Computed values

* B1 La2 Pd6 (P3̄m1, #164), neutral Pd antisite on the La site (PdLa), 27 atoms per supercell, pure elements as reference: HSE06 (remark: doubtful: it includes the strain energy of another functional's geometry) defect formation energy 3.0 eV
* Ta2NbMoS8 (Pmm2), Te substituting for S (next to 2 Mo and 1 Ta), 1 in 16: r2SCAN density of states within about 0.4 eV of the Fermi level 0.513 states/eV per atom
* Ga5 In1 Se3 Te3, neutral Te antisite on the Ga site (TeGa) (site 5 of 5) in a sheet, cell size N_atoms = 36: r2SCAN calculated widest gap near the Fermi level 0.880 eV, calculated gap between filled and empty levels 0.000 eV
* ordered Sc₀.₁₂₅In₀.₇₅Al₀.₁₂₅N (C2/m, #12), neutral In vacancy (VIn) (site 2 of 3), cell size N_atoms = 32: AK13 net spin moment of the cell 3.001 μB, largest spin moment on one atom 0.373 μB